Calculated properties

## K4La7Cl25 (Pm)
r2SCAN results
heat of formation: -2.67 eV per atom

## AgUF6 (P4_2/m)
PBEsol results
highest magnetic moment on any atom: 0.85 Bohr magnetons
magnetisation μ0M: 0.00 T